Simulation summary

In-Ga-Zn oxide (amorphous, 3:1:1 metal atomic ratio), O atom (neighbours In at 2.15 Å (which has 5 O), In at 2.17 Å (5 O), In at 2.27 Å (6 O), In at 2.38 Å (6 O); 2.65 Å from the defect) at an O vacancy (charge +2; the missing O was bonded to 4 In; nearest metals In at 2.2 Å, In at 2.4 Å, In at 2.5 Å, In at 2.8 Å and Zn at 3.3 Å); r²SCAN (remark: not checked against measurements; a learned potential made the glass; includes a lasting rearrangement of the glass; without the cell's charged background, about 0.2 eV higher per unit of positive charge; with the core hole its sign may differ); initial-state chemical shift of the O 1s binding energy from its mean in the defect-free film 0.59 eV; change in the atom's initial-state O 1s binding energy on introducing the defect 0.31 eV
amorphous In-Zn mixed oxide with a molar In-to-Zn ratio of 1:5, O atom (bonded to 4 Zn; 3.23 Å from the defect) at an O vacancy (charge +2; the missing O was bonded to 2 In and 2 Zn; nearest metals In at 2.4 Å, In at 2.5 Å, Zn at 2.6 Å, Zn at 2.6 Å and Zn at 3.4 Å); r²SCAN (remark: not checked against measurements; a learned potential made the glass; without the cell's charged background, about 0.2 eV higher per unit of positive charge; with the core hole its sign may differ); initial-state chemical shift of the O 1s binding energy from its mean in the defect-free film 0.43 eV; change in the atom's initial-state O 1s binding energy on introducing the defect 0.12 eV
amorphous Ga-Zn mixed oxide with a molar Ga-to-Zn ratio of 1:2, O atom (bonded to 2 Ga and 2 Zn; 3.77 Å from the defect) at an O vacancy (charge +2; the missing O was bonded to 1 Ga and 3 Zn; nearest metals Zn at 2.1 Å, Ga at 2.3 Å, Zn at 2.5 Å, Zn at 2.7 Å and Zn at 2.9 Å); r²SCAN (remark: not checked against measurements; a learned potential made the glass; includes a lasting rearrangement of the glass; without the cell's charged background, about 0.2 eV higher per unit of positive charge; with the core hole its sign may differ); initial-state chemical shift of the O 1s binding energy from its mean in the defect-free film 0.05 eV; change in the atom's initial-state O 1s binding energy on introducing the defect 0.21 eV
amorphous In-Ga-Zn oxide (In:Ga:Zn = 3:2:1), O atom (bonded to 2 In and 1 Ga; 3.32 Å from the defect) at an O vacancy holding one H (charge -1; as H on metal; the missing O was bonded to 1 In, 1 Ga and 2 Zn; nearest metals Ga at 1.8 Å, Zn at 2.1 Å, In at 2.4 Å, Zn at 2.7 Å and Ga at 3.2 Å); r²SCAN (remark: not checked against measurements; a learned potential made the glass; it may ionize in a larger cell; metals trap two of the electrons, and in HSE06 such forms are almost never as stable as charge +1; without the cell's charged background, about 0.2 eV higher per unit of positive charge; with the core hole its sign may differ); initial-state chemical shift of the O 1s binding energy from its mean in the defect-free film -0.06 eV; change in the atom's initial-state O 1s binding energy on introducing the defect 0.00 eV
In-Ga-Zn oxide (amorphous, 1:2:1 metal atomic ratio), O atom (bonded to 1 In, 1 Ga and 1 Zn; 3.10 Å from the defect) at an O vacancy holding one H (charge +1; as H on metal; the missing O was bonded to 2 In, 1 Ga and 1 Zn; nearest metals Zn at 2.0 Å, In at 2.2 Å, In at 2.3 Å, Ga at 2.5 Å and In at 3.3 Å); r²SCAN (remark: not checked against measurements; a learned potential made the glass; without the cell's charged background, about 0.2 eV higher per unit of positive charge; with the core hole its sign may differ); initial-state chemical shift of the O 1s binding energy from its mean in the defect-free film -0.29 eV; change in the atom's initial-state O 1s binding energy on introducing the defect -0.02 eV
In-Ga-Zn oxide (amorphous, 5:1:3 metal atomic ratio), O atom (neighbours Ga at 1.89 Å (which has 4 O), Zn at 1.92 Å (4 O), Zn at 2.04 Å (4 O); 3.27 Å from the defect) at interstitial H (charge -1; as H on metal; nearest metals In at 1.8 Å, In at 1.9 Å, Zn at 2.7 Å, Zn at 3.4 Å and In at 3.4 Å); r²SCAN (remark: not checked against measurements; a learned potential made the glass; usually not the lowest form at this charge; includes a lasting rearrangement of the glass; without the cell's charged background, about 0.2 eV higher per unit of positive charge; with the core hole its sign may differ); initial-state chemical shift of the O 1s binding energy from its mean in the defect-free film 0.10 eV; change in the atom's initial-state O 1s binding energy on introducing the defect -0.36 eV
amorphous Ga-Zn mixed oxide with a molar Ga-to-Zn ratio of 2:1, O atom (bonded to 2 Ga and 1 Zn; 2.50 Å from the defect) at interstitial H (charge -1; as H on metal; nearest metals Zn at 1.6 Å, Ga at 1.8 Å, Ga at 2.9 Å, Zn at 3.1 Å and Zn at 3.2 Å); r²SCAN (remark: not checked against measurements; a learned potential made the glass; usually not the lowest form at this charge; without the cell's charged background, about 0.2 eV higher per unit of positive charge; with the core hole its sign may differ); initial-state chemical shift of the O 1s binding energy from its mean in the defect-free film -0.50 eV; change in the atom's initial-state O 1s binding energy on introducing the defect -0.13 eV
amorphous Ga2O3, O atom (neighbours Ga at 1.78 Å (which has 4 O), Ga at 1.82 Å (4 O); 2.41 Å from the defect) at interstitial H (charge -1; as H on metal; nearest metals Ga at 1.6 Å, Ga at 1.8 Å, Ga at 2.8 Å, Ga at 2.9 Å and Ga at 3.0 Å); r²SCAN (remark: not checked against measurements; a learned potential made the glass; usually not the lowest form at this charge; without the cell's charged background, about 0.2 eV higher per unit of positive charge; with the core hole its sign may differ); initial-state chemical shift of the O 1s binding energy from its mean in the defect-free film -0.93 eV; change in the atom's initial-state O 1s binding energy on introducing the defect -1.18 eV
In-Ga-Zn oxide (amorphous, 1:1:2 metal atomic ratio), O atom (bonded to 1 Ga and 3 Zn; 2.50 Å from the defect) at an O vacancy with one H 2.2 Å away (charge -1; as H on metal; the missing O was bonded to 2 Ga and 1 Zn; the metals nearest to the vacant site are Ga at 1.6 Å, Zn at 1.7 Å, Ga at 2.7 Å, Zn at 3.1 Å and Zn at 3.2 Å); r²SCAN (remark: not checked against measurements; a learned potential made the glass; metals trap two of the electrons, and in HSE06 such forms are almost never as stable as charge +1; includes a lasting rearrangement of the glass; without the cell's charged background, about 0.2 eV higher per unit of positive charge; with the core hole its sign may differ); initial-state chemical shift of the O 1s binding energy from its mean in the defect-free film 0.12 eV; change in the atom's initial-state O 1s binding energy on introducing the defect -0.45 eV
reduced-density amorphous InGaZnO4 (ρ = 5.24 g cm⁻³), O atom (bonded to 1 In, 1 Ga and 2 Zn; to 1 Ga and 2 Zn without the defect; 3.26 Å from the defect) at interstitial H (charge +1; as a hydroxyl; nearest metals Zn at 2.4 Å, Zn at 2.4 Å, Zn at 2.7 Å, In at 2.8 Å and Ga at 2.9 Å); r²SCAN (remark: not checked against measurements; a learned potential made the glass; includes a lasting rearrangement of the glass; without the cell's charged background, about 0.2 eV higher per unit of positive charge; with the core hole its sign may differ); initial-state chemical shift of the O 1s binding energy from its mean in the defect-free film 0.33 eV; change in the atom's initial-state O 1s binding energy on introducing the defect 0.74 eV
amorphous In-Ga mixed oxide with a molar In-to-Ga ratio of 1:2, O atom (bonded to 1 In and 3 Ga; 2.89 Å from the defect) at an O vacancy (charge 0; the missing O was bonded to 3 Ga; nearest metals Ga at 1.5 Å, Ga at 1.5 Å, Ga at 2.4 Å, Ga at 3.0 Å and Ga at 3.0 Å); r²SCAN (remark: not checked against measurements; a learned potential made the glass; with the core hole its sign may differ); initial-state chemical shift of the O 1s binding energy from its mean in the defect-free film 0.71 eV; change in the atom's initial-state O 1s binding energy on introducing the defect -0.04 eV
amorphous In-Zn mixed oxide with a molar In-to-Zn ratio of 1:2, O atom (bonded to 4 Zn; 2.83 Å from the defect) at an O vacancy holding two H (charge 0; as two H on metals; the missing O was bonded to 2 In and 2 Zn; nearest metals Zn at 1.9 Å, In at 2.4 Å, Zn at 2.6 Å, In at 2.8 Å and Zn at 3.0 Å); r²SCAN (remark: not checked against measurements; a learned potential made the glass; with the core hole its sign may differ); initial-state chemical shift of the O 1s binding energy from its mean in the defect-free film 0.13 eV; change in the atom's initial-state O 1s binding energy on introducing the defect -0.13 eV
In-Ga-Zn oxide (amorphous, 1:4:1 metal atomic ratio), O atom (bonded to 3 Ga; 2.64 Å from the defect) at interstitial H (charge -1; as H on metal; nearest metals Ga at 1.8 Å, In at 1.9 Å, Ga at 2.2 Å, Ga at 3.2 Å and Ga at 3.3 Å); r²SCAN (remark: not checked against measurements; a learned potential made the glass; usually not the lowest form at this charge; includes a lasting rearrangement of the glass; without the cell's charged background, about 0.2 eV higher per unit of positive charge; with the core hole its sign may differ); initial-state chemical shift of the O 1s binding energy from its mean in the defect-free film 0.04 eV; change in the atom's initial-state O 1s binding energy on introducing the defect -0.03 eV
amorphous In-Ga mixed oxide with a molar In-to-Ga ratio of 3:1, O atom (bonded to 3 In; 3.56 Å from the defect) at interstitial H (charge -1; as H on metal; nearest metals Ga at 1.6 Å, In at 2.4 Å, In at 3.1 Å, In at 3.3 Å and Ga at 3.6 Å); r²SCAN (remark: not checked against measurements; a learned potential made the glass; usually not the lowest form at this charge; includes a lasting rearrangement of the glass; without the cell's charged background, about 0.2 eV higher per unit of positive charge; with the core hole its sign may differ); initial-state chemical shift of the O 1s binding energy from its mean in the defect-free film -0.30 eV; change in the atom's initial-state O 1s binding energy on introducing the defect 0.15 eV
amorphous In-Zn mixed oxide with a molar In-to-Zn ratio of 5:1, O atom (bonded to 3 In and 1 Zn; 3.21 Å from the defect) at an O vacancy (charge +2; the missing O was bonded to 3 In; nearest metals In at 2.3 Å, In at 2.5 Å, In at 2.8 Å, In at 3.2 Å and In at 3.2 Å); r²SCAN (remark: not checked against measurements; a learned potential made the glass; without the cell's charged background, about 0.2 eV higher per unit of positive charge; with the core hole its sign may differ); initial-state chemical shift of the O 1s binding energy from its mean in the defect-free film 1.09 eV; change in the atom's initial-state O 1s binding energy on introducing the defect 0.22 eV
In-Ga-Zn oxide (amorphous, 10:1:1 metal atomic ratio), O atom (bonded to 3 In and 1 Zn; 2.77 Å from the defect) at interstitial H (charge -1; as H on metal; nearest metals Zn at 1.8 Å, In at 1.9 Å, In at 2.9 Å, In at 3.3 Å and In at 3.4 Å); r²SCAN (remark: not checked against measurements; a learned potential made the glass; the structure isn't a minimum in HSE06; usually not the lowest form at this charge; without the cell's charged background, about 0.2 eV higher per unit of positive charge; with the core hole its sign may differ); initial-state chemical shift of the O 1s binding energy from its mean in the defect-free film 0.18 eV; change in the atom's initial-state O 1s binding energy on introducing the defect -0.26 eV